Crystal, Case, Theory, Remark, PDOS of cation plane 13 at the Fermi level [per eV per cation], PDOS of cation plane 14 at the Fermi level [per eV per cation], PDOS of cation plane 15 at the Fermi level [per eV per cation], PDOS of cation plane 16 at the Fermi level [per eV per cation], PDOS of cation plane 17 at the Fermi level [per eV per cation]
short-circuited SrIrO3/PbZr0.5Ti0.5O3/SrIrO3 (001) capacitor with a tetragonal P4mm film and IrO2-terminated electrodes, "17 cation planes thick, ending in PbO, ordered alloy, cubic perovskite SrIrO3 strained to fit the film, abrupt single-domain model, planes counted from the interface that the polarization points away from", r2SCAN+rVV10, not checked against measurements, 8.9e-05, 0.00042, 0.0038, 0.023, 0.12
short-circuited SrRuO3/PbTiO3/SrRuO3 (001) capacitor with a tetragonal P4mm film and SrO-terminated electrodes, "17 cation planes thick, ending in TiO2, cubic perovskite SrRuO3 strained to fit the film, abrupt single-domain model, with Sn in place of all the outermost cations at its top interface, polarized away from the top interface, planes counted from the interface that the polarization points away from", r2SCAN+rVV10, not checked against measurements, 0.00087, 0.00054, 0.077, 0.0024, 0.076
a shorted capacitor of tetragonal (P4mm) PbTiO3 (001) between Al(001) electrodes, "17 cation planes thick, ending in TiO2, fcc Al strained to fit the film, abrupt single-domain model, planes counted from the interface that the polarization points away from", r2SCAN+rVV10, not checked against measurements, 0.53, 0.0064, 0.71, 0.024, 0.65
"metal–ferroelectric–metal stack (P4mm PbTiO3 (001) film, NiAl (001) electrodes with Ni termination, short-circuited)", "17 cation-containing layers counted from one interface to the other in the polarization direction, TiO2 facing the electrodes, NiAl of CsCl type strained into registry with the film, atomically abrupt, monodomain", r2SCAN+rVV10, not checked against measurements, 0.33, 0.0052, 0.56, 0.012, 0.29